Simulation summary

crystal & space group & case & functional & remark & result \\
\hline
Au_Ni in a-Ni60Nb40 & - & site-averaged & PBEsol on r²SCAN geometries & not checked against measurements; a learned potential made the glass; only 2 sites gave a value & E_sub with μ_Au and μ_Ni set to the bulk elements 0.68 eV \\
SiH2I2 on Si-terminated TaSi2(10-12) with 3.9 preadsorbed N(CH3)2 per nm² & - & periodic surface cell of 1.53 square nanometres & rev-vdW-DF2 & an adsorbed state may be short-lived; it may split as it lands & net atoms-in-molecules (AIM) charge of the adsorbate 0.03 e; adsorption-induced work function shift Δφ 0.01 eV; maximum harmonic vibrational wavenumber of the adsorbate 2197 cm⁻¹ \\
bare (0001) surface of hexagonal La2O3 & - & reaction La* + 3 HCl(g) + CO(g) → La vacancy holding 3 H + LaCl3(CO)(g) at a top La atom (originally bonded to 6 O), in-plane supercell area: 1.20 nm2 & HSE06-D3(BJ)//r²SCAN+rVV10 & not checked against measurements & overall energy of reaction per atom etched -1.46 eV \\
Ga-Zn-O in the amorphous phase (Ga:Zn at. ratio 1:1) & - & Zn atom (bonded to 4 O; 2.52 Å from the defect) at interstitial H (charge -1; as a hydroxyl; nearest metals Zn at 2.5 Å, Ga at 2.6 Å, Ga at 2.6 Å, Zn at 2.7 Å and Zn at 2.9 Å) & LAK on r²SCAN geometries & such values missed their lab check; a learned potential made the glass; metals trap two of the electrons & ⁶⁷Zn C_Q 18.7 MHz \\
cyclo[CH(O)CH2CH2CHCHCH2CH2CH]* → cod* + O* on Ir(100) & - & cod: 1,5-cyclooctadiene & r²SCAN+rVV10//rev-vdW-DF2 & not checked against measurements & Δ_rE for separately adsorbed species -0.40 eV \\
Ge (Fd-3m) doped with 1.56 at.% substitutional O (6.8×10²⁰ cm⁻³) & - & periodic array of neutral dopants, at the undoped r2SCAN lattice, site symmetry mm2, no spin-orbit coupling, conduction band edge taken at L & r2SCAN & not checked against measurements; another form is close in energy, and other methods may prefer it; its carriers are neither clearly free nor bound; the valence band edge is ill-defined & change in energy with doping of the lowest level arising from valence band edge splitting -0.322 eV; spectral weight of the lowest VBM-derived level 13 %; E_v(doped) − E_v(undoped) for the second-lowest sublevel of the split edge -0.162 eV; Bloch spectral weight of the second level of the split VBM in order of increasing energy 29 %; third-lowest valence band edge sublevel shift on doping -0.054 eV; spectral weight of the third-lowest component of the split valence band edge 25 % \\
C on N's site with added H near the interface of SiO2 on the polar faces of GaN & - & 3.9 Å into the GaN from interface 1, the Ga face, (0001), of GaN against SiO2 & HSE06 & one site in one model; not checked against measurements & energy change upon passivation, with atoms supplied by or released as H2 molecules and the Fermi energy at the center of the GaN bandgap (negative when exothermic) -0.39 eV \\
w-Al0.67Sc0.33N(0001) capacitor (Pt(111) electrodes, shorted, V = 0) & - & 8 cation planes thick, ordered alloy with zigzag chains of the rarer cation, fcc Pt strained to fit the film, abrupt single-domain model, polarized from bottom to top, with one added H atom in the layer of cation plane 2 from the bottom, one per 55 Å², neutral cell & r²SCAN+rVV10 & not checked against measurements & formation energy of the inserted hydrogen atom relative to H2 at 0 K, uncorrected 0.24 eV; electron donation from the defect to the bottom electrode (BE) atoms by Bader partitioning 0.26; defect-induced change in total Bader electron population of the top electrode's host atoms 0.07; Bader charge of the added H 0.34 e \\
perovskite CaTiO3 with 1 K on the Ca site and 1 Nb on the Ti site in 8 formula units & - & single stress-free SQS cell, P1, axes a_pc ≤ b_pc ≤ c_pc & PBEsol & the same calculation in r2SCAN+rVV10 missed its lab check; the perovskite cell's tilts and polarity may come from its cation order; the cell is polar, so this may be a frozen ferroelectric's response & soft-mode wavenumber along a 74 cm⁻¹; frequency of the b-polarised soft phonon 91 cm⁻¹; polar soft-mode frequency ω_SM along c 202 cm⁻¹; soft-mode fraction of the ionic dielectric constant along a 0.45; soft-mode fraction of the ionic dielectric constant along b 0.33; relative contribution of the soft mode to the lattice dielectric constant along c 0.07 \\
N-substituted o-Hf0.5Zr0.5O2 (Pca2₁, polar) with N on 3.12% of anion sites and compensating vacancies on 1.56% of O sites & - & (001) film, biaxial strain ε = -2%, one quasi-random cation arrangement in a Hf16Zr16O61N2 cell & r²SCAN+rVV10 & - & Bader charge of Hf (average) 2.71 e; Bader charge of Zr (average) 2.67 e; Bader charge of O (average) -1.35 e; Bader charge of N (average) -1.70 e \\
complex of Sn_W and a nearby H adatom in unsupported monolayer 2H-WSe2 & - & - & HSE06 & the same atoms are lower as another defect; such sites, shapes and spins missed their lab check & d_NN(Sn–Se), q = +1 2.56 Å; Q_B(Sn) at q = +1 1.18 e; d_NN(H–Se), q = +1 1.48 Å; z(H) − z(outer atomic plane), charge state q = +1 1.22 Å; Q_B(H) at q = +1 -0.06 e; total magnetic moment (spin only) in charge state 0 1 Bohr magnetons \\
α-Al2O3 & - & germanium dopant on an aluminum site adjacent to an yttrium dopant on an aluminum site, charge state 0, total spin 1/2, approximate point group C3 & r²SCAN on HSE06 geometries & this charge is never the stable one & net spin magnetization summed over all Al sites 0.02 electrons; net spin magnetization summed over all Ge sites 0.39 electrons; net spin magnetization summed over all O sites 0.59 electrons; net spin magnetization summed over all Y sites 0.00 electrons \\
(11-20) surface of α-AlF3 & - & ligand transfer F* + SiHCl(CH3)2 → Cl* + SiHF(CH3)2, which hands Cl to a top Al atom (originally bonded to 5 F), in-plane supercell area: 1.39 nm2 & rev-vdW-DF2//r²SCAN+rVV10 & not checked against measurements & energy of the deepest minimum found relative to the separated reactants -1.32 eV \\
Ge(100)-(2×1), with one H on each dimer atom & - & ordered monolayer of the alkene C13H24 (Ge-H* + R-CH=CH2 → Ge-CH2CH2R*, R = undec-10-enyl), 3.13 molecules per nm², 1 per cell & rev-vdW-DF2 & this kind of calculation missed its lab check; such tilts were far too large & off-normal tilt of the molecular chains 59 degrees \\
clean monoclinic HfO2(-111) surface & - & C atom (bonded to 2 H and 2 C) of intact adsorbed EtCOOH, areal coverage of 0.76 per square nanometer & r²SCAN ΔSCF on r²SCAN+rVV10 geometries & not checked against measurements; at best metastable, as a reacted form is lower; a bond of the surface opens & core-level C 1s binding-energy shift (relative to C bonded to 2 H and 2 C in gaseous EtCOOH) -1.38 eV; initial-state part of the C 1s shift (relative to C bonded to 2 H and 2 C in gaseous EtCOOH) -0.18 eV; final-state (screening) part of the C 1s shift (relative to C bonded to 2 H and 2 C in gaseous EtCOOH) -1.20 eV \\
hexagonal NNb & P-6m2 & tin diffusing by the vacancy mechanism, Nb-substitutional, in a pair with V_Nb, rich limits at Δμ_i = 0 or zero vacancy formation energy, whichever is reached first, without other compounds & PBEsol on r²SCAN geometries & the same calculation in r2SCAN missed its lab check; diffusion in real samples may be far faster & Q with thermal equilibrium vacancies (Nb-rich limit) 6.58 eV; Q with thermal equilibrium vacancies (N-rich limit) 3.92 eV \\